Calculated properties

* Nb7Mo (P4/mmm, tetragonal), neutral niobium vacancy (V(Nb)) (site 1 of 4), 32-atom cell: r2SCAN meta-GGA average outward relaxation of the first-neighbor shell around the defect -0.030 Å, displacement d_max of the most displaced host atom 0.046 Å